Calculated properties

Formula & Symmetry & Method & Result \\
\hline
C17H19NO2 & Cc & r2SCAN+rVV10 & nearest-neighbour H–O distance 1.00 angstrom; nearest-neighbour C–H distance 1.08 angstrom; nearest-neighbour C–O distance 1.36 angstrom; first-neighbor distance r(C–C) 1.39 angstrom; nearest-neighbour C–N distance 1.47 angstrom \\
ordered Sr0.4Ca0.6 & Ibam, #72 & r2SCAN & worst-axis ρ0λ 52.7 ×10⁻¹⁶ Ω m²; transport spin polarization Pt -22 % \\
U2Ac5S12 & C2/m, #12 & r2SCAN+rVV10 & 6d-projected electron count per Ac site in the occupied bands 1.7; 5f-projected electron count per Ac site in the occupied bands 0.4; occupied Ac 5f band center relative to the Fermi level -2.80 eV; 6d-projected electron count per U site in the occupied bands 2.5; 5f-projected electron count per U site in the occupied bands 2.8; occupied U 5f band center relative to the Fermi level -1.32 eV \\
Mo3Nb2Ta & P4/mmm, #123 & r2SCAN & reflectivity for light of wavelength 450 nm 55 %; reflectivity for light of wavelength 550 nm 52 %; reflectivity for light of wavelength 633 nm 56 %; reflectivity for light of wavelength 650 nm 58 % \\